Calculated properties

MgIn2Ga (Amm2) by r2SCAN => ρ 5.66 g/cc, energy above the convex hull of competing phases 58 meV per atom, energy of cohesion 2.39 eV per atom, density of states at the Fermi level 0.33 per eV per atom
Fe2Pd3CuAl6 (P-3m1), double counting: fixed, bands: pbesol, kelvin: 600 by PBEsol+DMFT at 600 K with a fixed double counting, paramagnetic => band gap of the paramagnetic state from DMFT 0.0 eV, DMFT mass enhancement 2.04, γ_DMFT per f.u. 27.8 mJ/(mol K²), DMFT long-time local moment along one axis in the paramagnetic state, maximum over sites 0.71 Bohr magnetons, largest equal-time local moment along one axis in DMFT 1.77 Bohr magnetons
Fe11O16 (Cc) by r2SCAN+U (remark: not an altermagnet) => current spin polarization P (maximized over direction) 0.00 %, largest altermagnetic band splitting 0.00 eV, mean altermagnetic spin-splitting energy ⟨ΔE⟩ 0.000 eV
ZnB4Sb3 (P1) by r2SCAN+rVV10 => ρ 5.60 g/cc, energy above the convex hull of competing phases 46 meV per atom, energy of cohesion 4.39 eV per atom, density of states at the Fermi level 0.08 per eV per atom
V3Se4S2 (P-6m2) by r2SCAN+rVV10 => ρ 4.89 g/cc, energy above the convex hull of competing phases 47 meV per atom, energy of cohesion 4.43 eV per atom, density of states at the Fermi level 0.07 per eV per atom
TiPt3Sb5 (P2_1/c) by r2SCAN+rVV10 (remark: the magnetic order is undecided) => net magnetization 0.00 μB/atom
Na2NiTi6N9 (C2/m), double counting: fixed, bands: r2scan, kelvin: 600 by r2SCAN+DMFT at 600 K with a fixed double counting => relative DMFT spectral weight of the magnetic ions at the poorer gap edge (taken as 0 for no gap or a gap set by a wide band) 0.00 %
Au4ZrO4 (I-4m2) by r2SCAN => E_f -1.05 eV per atom